Formula & Space group & Theory & Remark & Mixing energy relative to Pd3In and Mg3In in the Pm-3m structure [meV atom⁻¹] \\
\hline
Mg5PdIn2 & I4/mmm & r2SCAN meta-GGA & doubtful & -50.62 \\
Mg2PdIn & P4/mmm, tetragonal & HSE12s & doubtful: it includes the strain energy of another functional's geometry & -197.8 \\
MgPd2In & P4/mmm, tetragonal & PET-OMAD-S (machine-learned potential) & doubtful: the cell and its end members may not have kept one structure & -327.5 \\